Calculated properties

Crystal, Space group, Case, Functional, Remark, Result
TiSSe, R3m, -, PBE+D3(BJ), -, mean Fermi velocity 1.918 10⁵ m/s
bismuth monoiodide, Pm-3m, -, SCAN, -, mean Fermi velocity 8.068 10⁵ m/s
LiPb, P-6m2, -, PBE+D3(BJ)+SOC, doubtful, mean Fermi velocity 10.42 10⁵ m/s
Fe2PBr, R-3m, under 6 GPa, GGA-PBE, -, mean Fermi velocity 1.451 10⁵ m/s; largest spin moment on one atom 1.103 μB
AuAlOSe, Pmm2, -, r2SCAN+D4, -, mean Fermi velocity 6.005 10⁵ m/s
In2NSb, P3m1, -, GGA-PBE, doubtful, mean Fermi velocity 3.585 10⁵ m/s
WNb2, P-3m1, under biaxial strain of -0.5% in the (0001) plane, GGA-PBEsol, doubtful, mean Fermi velocity 5.051 10⁵ m/s
gamma-TiCu, P4/nmm, -, r²SCAN, doubtful, mean Fermi velocity 3.899 10⁵ m/s
SnAsGe2, Pmm2, under 8 GPa, MS2, -, mean Fermi velocity 9.890 10⁵ m/s
CsCl-type lithium auride, -, -, PW91, doubtful, mean Fermi velocity 9.912 10⁵ m/s
NiSc, Pm-3m, "+3% biaxial strain in the (001) plane, other dimensions held", r²SCAN, -, "mean Fermi velocity 6.222 10⁵ m/s; energy relative to the unstrained cell 20.83 meV/atom; mean in-plane stress, positive in tension 6.899 GPa"
L12 TiPd3, Pm-3m, -, RPBE, -, mean Fermi velocity 2.319 10⁵ m/s